First-principles data

When PbZn3S3Te (No. 160) is calculated with r²SCAN, the mass per unit volume is 5.366 g cm⁻³, the mean nearest-neighbour distance is 2.477 Å, the lattice parameter along the a axis is 3.924 Å, the lattice constant c is 43.67 Å and the mean distance between the Zn site and its first-shell neighbors is 2.365 Å.

We ran PET-OMAD-S (machine-learned potential) on intermetallic Pd8Sn3 (No. 12) (uniaxial [100] strain of +4.5%) and found that its energy difference ΔE with respect to the unstrained lattice is 5.889 meV atom⁻¹ and its axial stress under uniaxial loading (tensile positive) is 2.521 GPa.